First-principles data

Rb2MoF6 (Cmc21) by r2SCAN+U (remark: the magnetic order is undecided) -> total magnetic moment per atom 0.22 μB per atom
Cs5TlTe2S (Amm2) by optB86b-vdW -> total magnetic moment per atom 0.00 μB per atom
Y3Mg3Ga2Si (P-6) by DFT (r2SCAN) -> total magnetic moment per atom 0.07 μB per atom
La3Ti4O12 (Amm2) by DFT-PBE -> total magnetic moment per atom 0.00 μB per atom
WReOs7Pd (Amm2) by DFT-PBE -> total magnetic moment per atom 0.00 μB per atom
Mn2AlReO6 (P21/c) by DFT (r2SCAN) -> total magnetic moment per atom 0.00 μB per atom
FeH2 (I4/mmm) by DFT (r2SCAN) -> total magnetic moment per atom 0.00 μB per atom
SrBiF5 (C2/c) by DFT-PBE -> total magnetic moment per atom 0.00 μB per atom